First-principles data

crystal & system & functional & remark & vertical trap level ET − EV(a-HfO2) for charge -1 → 0 [eV] & reorganization energy in the final charge state, q = -1 → 0 [eV] & ΔQ (0/-1) [amu^½ Å] \\
\hline
Hf_Al point defect close to the interface of amorphous HfO2 on amorphous Al2O3 & at a depth of 1.1 Å in amorphous Al2O3 from interface 1, 5-fold coordinated by O & HSE06 hybrid DFT & one site in one model; a metastable level; not converged with the cell's size; this method missed its lab check; includes rebonding & 3.07 & 1.48 & 19.0 \\